Within optB88-vdW//rev-vdW-DF2, CH₃ adsorbed on the Si-terminated CoSi₂(111) surface precovered with 16.1 Si atoms/nm² (surface cell area 1.12 nm²) (remark: the same calculation in rev-vdW-DF2 missed its lab check on clean surfaces) is found to have an E_ad (negative = bound) of -2.75 eV and a ΔE_ads relative to the clean surface (positive = weaker adsorption) of -0.43 eV.

An O atom (bonded to 3 In and 1 Zn; 2.88 Å from the defect) at interstitial H (charge -1; as H on metal; nearest metals In at 1.8 Å, Zn at 2.3 Å, Zn at 2.6 Å, Zn at 2.7 Å and In at 3.2 Å) in amorphous In-Zn mixed oxide with a molar In-to-Zn ratio of 1:1 was studied in DFT-r2SCAN (remark: such values missed their lab check; a learned potential made the glass; usually not the lowest form at this charge), where its NQCC C_Q for ¹⁷O equals -2.33 MHz and its asymmetry parameter η of the electric field gradient tensor equals 0.88.

An O atom (bonded to 3 Ga at 1.83 to 1.91 Å) in Ga₂O₃ in the amorphous state (defect-free, melt-quenched sample 1) was studied in DFT-r2SCAN (remark: such values missed their lab check; a learned potential made the glass), where its NQCC C_Q for ¹⁷O equals 6.04 MHz and its asymmetry parameter η of the electric field gradient tensor equals 0.21.

A full inhibitor layer of butanethiol (bound by BuSH + OH* → C4H9S* + H2O) on Cu₂O(100) with bridging OH at an areal density of 5.6/nm², standing in for copper's native oxide (1.43 nm² slab cell, inhibitor loading 5.6 molecules/nm²) was studied in rev-vdW-DF2//r2SCAN+rVV10 (remark: r2SCAN+rVV10 missed its lab check on layers' densities and losses), where its total reaction energy of the layer divided by its number of molecules equals -1.25 eV and its reaction energy for refilling the vacancy left by the most weakly bound molecule equals -1.42 eV.

Within r2SCAN+rVV10, a free-standing wurtzite (P6_3mc) AlN(0001) slab with 10 cation layers (2×2 cell (33 Å²), adsorbed ion pairs at 3 per cell, F⁻ on the positive face, H⁺ on the negative face) (remark: not checked against measurements; sensitive to the arrangement of H) is found to have a vacuum level difference between the polar faces (positive minus negative) of 6.50 eV.

Within r2SCAN+rVV10, SO2 adsorbed on hydroxylated monoclinic ZrO2(-111), with 4.5 bridging OH per nm² (coverage 0.75 per nm², intact) (remark: a bond of the surface opens) is found to have a Bader charge on the adsorbate (net, positive for electron loss) of -0.17 e and a ΔE_vac on adsorption of 0.08 eV.

the gas-phase reaction AlCl2(NHMe) → AlHCl2 + HN=CH2 was studied in ωB97M-V//PBE0-D3(BJ) (remark: not checked against measurements; the saddle lies below the separated products), where its enthalpy of activation, ΔH‡, at T = 298 K for one step equals 168.2 kJ mol⁻¹, its G_TS − G_reactants at 298 K and 1 bar, single step equals 172 kJ mol⁻¹, its G_TS − G_reactants at 500 K and 1 bar, single step equals 174 kJ mol⁻¹ and its G_TS − G_reactants at 700 K and 1 bar, single step equals 176 kJ mol⁻¹.

The reaction O-H* + MoO2Cl2 → O-MoO2Cl* + HCl (first ligand exchange) on hydroxylated wz-ZnO(0001) with 5.6 bridging OH per nm² (1.08 nm² surface cell) was studied in rev-vdW-DF2//r2SCAN+rVV10 (remark: not checked against measurements; a more strongly bound state lies off this path; other bonds change too; the polar slab has an unscreened field), where its pre-reaction adsorption energy, negative when bound equals -2.70 eV.